When La5S7 (space group C2/m) is calculated with r2SCAN+rVV10, the bulk modulus B is 72 GPa.
When Rb$_{4}$NaPa$_{3}$Se$_{8}$ (space group R-3m) is calculated with r2SCAN+rVV10, the m$_{e}$* is 5.90 m0.
We ran r2SCAN on Pd7InS2 (space group I4/mmm) and found that its L* (CIELAB colour) is 79, its colour parameter a* is 1, its CIELAB b* (+ yellow, − blue) is 3 and its colour coordinate C* (CIELAB) is 3.
We ran r2SCAN+rVV10 on C$_{18}$H$_{16}$CdN$_{14}$O$_{2}$ (space group P-1) and found that its B/G is 3.00, its longitudinal sound velocity v$_{L}$ is 4.32 km s⁻¹, its shear sound velocity is 2.07 km s⁻¹, its Debye velocity is 2.33 km s⁻¹, its Debye temperature is 327 K and its minimum lattice thermal conductivity is 1.0 W m⁻¹ K⁻¹.
When SrLa$_{3}$Al$_{8}$ (space group R3m) is calculated with r2SCAN, the formation energy per atom is -0.47 eV/atom.
When VOF (space group P21/c) is calculated with r2SCAN+U, the hole eff. mass (8° from [10−1]) is 6.7 m0, the m*$_{h}$,b is 6.9 m0 and the hole eff. mass (13° from [101]) is 9.7 m0.
When Sc4NiPd2 (space group R-3m) is calculated with r2SCAN, the reflectance at a wavelength of 450 nm is 35 %, the reflectance at a wavelength of 550 nm is 39 %, the reflectance at a wavelength of 633 nm is 51 % and the reflectance at a wavelength of 650 nm is 53 %.
When BaGa$_{2}$As$_{2}$ (space group P2$_{1}$/c) is calculated with r2SCAN+rVV10, the B/G is 1.62, the longitudinal sound velocity v$_{L}$ is 3.85 km s⁻¹, the shear sound velocity is 2.24 km s⁻¹, the Debye velocity is 2.48 km s⁻¹, the Debye temperature is 251 K and the minimum lattice thermal conductivity is 0.54 W m⁻¹ K⁻¹.
When SrCa2Si3O9 (space group P-1) is calculated with HSE06, the calculated VBM–CBM gap is 6.46 eV.
We ran r2SCAN on CePu$_{2}$PN$_{5}$ (space group I4/mcm) and found that its number of 5f electrons per plutonium atom in filled states is 5.1, its occupied Pu 5f band center relative to the Fermi level is -1.39 eV, its number of 3p electrons per phosphorus atom in filled states is 1.1, its occupied P 3p band center relative to the Fermi level is -6.53 eV, its number of 2p electrons per nitrogen atom in filled states is 4.0 and its occupied N 2p band center relative to the Fermi level is -3.89 eV.
We ran r2SCAN on Sc3Fe (space group Cmcm) and found that its number of 3d electrons per scandium atom in filled states is 1.9, its occupied Sc 3d band center relative to the Fermi level is -1.24 eV, its number of 3d electrons per iron atom in filled states is 6.9 and its occupied Fe 3d band center relative to the Fermi level is -1.95 eV.
When C$_{14}$H$_{20}$Br$_{2}$O$_{2}$ (space group P2$_{1}$/c) is calculated with r2SCAN+rVV10 shifted to the HSE06 gap, the refractive index at 589 nm for light polarized along b is 1.74, the n (λ = 589 nm, E at 39° to c) is 1.75 and the index of refraction at 32° to the a-axis for a wavelength of 589 nm is 1.78.
When W$_{2}$O$_{2}$Te$_{3}$Se$_{4}$Cl$_{8}$ (space group Cc) is calculated with r2SCAN+U+rVV10, the VB effective density of states at 300 K is 1.3e+20 cm⁻³, the ΔE to next VB (same spin) is 0.07 eV and the magnitude of the VBM offset between spin channels is 0.09 eV.
We ran r2SCAN on Sc5NiPd4 (space group P4/mmm) and found that its mean atoms-in-molecules (AIM) charge on Sc is 1.57 e, its mean atoms-in-molecules (AIM) charge on Ni is -1.53 e and its mean atoms-in-molecules (AIM) charge on Pd is -1.58 e.
We ran r2SCAN on Pd9In2Sb (space group P4/mmm) and found that its product of resistivity and electron mean free path along the least favourable axis is 18.2 ×10⁻¹⁶ Ω m².
When ordered Sc$_{3}$In$_{0.75}$Al$_{0.25}$ (space group P4/mmm) is calculated with r2SCAN, the number of 3p electrons per aluminum atom in filled states is 2.8 and the occupied Al 3p band center relative to the Fermi level is -1.82 eV.
We ran r2SCAN on YZrCo$_{2}$ (space group P4/mmm) and found that its d$_{NN}$(Zr–Co) is 2.73 angstrom and its d$_{NN}$(Y–Co) is 2.99 angstrom.
When CaMg30ZnO32 (space group P4/mmm) is calculated with r2SCAN, the average atomic basin volume of calcium from Bader analysis is 9.8 Å³, the average atomic basin volume of magnesium from Bader analysis is 4.5 Å³, the average atomic basin volume of zinc from Bader analysis is 8.5 Å³ and the average atomic basin volume of oxygen from Bader analysis is 14.1 Å³.
When Y$_{3}$Pt$_{4}$Al$_{4}$ (space group Immm) is calculated with r2SCAN, the formation energy per atom is -1.22 eV/atom.
When Sc$_{4}$MgAg$_{5}$ (space group P4/mmm) is calculated with r2SCAN, the density of electronic states at ε$_{F}$ is 0.65 per eV per atom.
When C$_{19}$H$_{14}$FN$_{3}$O$_{3}$ (space group P-1) is calculated with r2SCAN+rVV10 shifted to the HSE06 gap, the direct-transition absorption onset at α = 1 × 10⁴ cm⁻¹ is 3.52 eV, the calculated energy difference ΔE (absorption onset minus band gap) is 0.03 eV, the direct-transition absorption onset at α = 10 × 10⁴ cm⁻¹ is 3.61 eV, the direct absorption coefficient at 589 nm is 0.00 per μm and the limiting efficiency of a 0.5-micrometre-thick solar cell based on the direct absorption spectrum is 1.1 %.
We ran r2SCAN on YTa$_{3}$Se$_{6}$ (space group P6$_{3}$22) and found that its average atomic basin volume of yttrium from Bader analysis is 15.7 Å³, its average atomic basin volume of tantalum from Bader analysis is 14.9 Å³ and its average atomic basin volume of selenium from Bader analysis is 27.7 Å³.
We ran r2SCAN + SOC on AgSbF$_{6}$ (space group P-31c) and found that its r²SCAN energy gap with spin-orbit interaction is 2.23 eV.
When Na5HgS3 (space group C2/c) is calculated with r2SCAN, the d$_{NN}$(Hg–S) is 2.77 angstrom and the d$_{NN}$(Na–S) is 2.79 angstrom.
When Pd$_{4}$ZnIn$_{3}$ (space group P4/mmm) is calculated with r2SCAN, the ε$_{1}$ at 633 nm is -6.1 and the imaginary part of the dielectric function at 633 nm is 4.0.
We ran r2SCAN+rVV10 on C$_{12}$H$_{21}$NO$_{3}$S (space group P2$_{1}$) and found that its electron density-of-states effective mass is 7.2 m0, its effective conduction band density of states (300 K) is 4.9e+20 cm⁻³, its spacing of the two lowest CBs is 0.00 eV, its m$_{h}$* is 5.5 m0, its m$_{h}$* (DOS) is 4.6 m0 and its VB effective density of states at 300 K is 2.5e+20 cm⁻³.
When Ti$_{4}$ZnC$_{2}$S (space group P-6m2) is calculated with r2SCAN, the product of resistivity and electron mean free path along the least favourable axis is 67.2 ×10⁻¹⁶ Ω m².
We ran HSE06 on SrPdAu$_{4}$ (space group P-6m2) and found that its calculated VBM–CBM gap is 0.00 eV.
When RbBeAsO$_{4}$ (space group Pna2$_{1}$) is calculated with r2SCAN, the number of 4p electrons per rubidium atom in filled states is 6.0, the VBM-referenced center of mass of the occupied Rb 4p partial DOS is -8.41 eV, the number of 4s electrons per arsenic atom in filled states is 0.5, the VBM-referenced center of mass of the occupied As 4s partial DOS is -8.50 eV, the number of 4p electrons per arsenic atom in filled states is 1.2 and the VBM-referenced center of mass of the occupied As 4p partial DOS is -4.70 eV.
When Cs$_{3}$Tl$_{3}$CdCl$_{8}$ (space group R-3m) is calculated with r2SCAN+rVV10, the formation energy per atom is -1.67 eV/atom.
When La$_{3}$Pd$_{4}$Ge$_{2}$Si$_{2}$ (space group Immm) is calculated with r2SCAN, the distance between nearest silicon atoms is 2.41 angstrom, the d$_{NN}$(Pd–Si) is 2.45 angstrom, the d$_{NN}$(Pd–Ge) is 2.52 angstrom, the d$_{NN}$(La–Pd) is 3.18 angstrom and the d$_{NN}$(La–Si) is 3.26 angstrom.
We ran r2SCAN on Hf$_{2}$CN (space group P4/mmm) and found that its density of electronic states at ε$_{F}$ is 0.21 per eV per atom.